Calculated properties

We ran GGA-PBEsol on MnFeCo20Ni2 (space group #38) (remark: doubtful) and found that its total magnetic moment per atom is 1.3 Bohr magnetons per atom.
When a bismuth-on-molybdenum substitution (BiMo) (3-fold site) in MoReS3Te (space group #6) (1 in every 4 substituted) is calculated with SOGGA (remark: doubtful: it includes the strain energy of another functional's geometry), the substitution energy is 3.9 eV.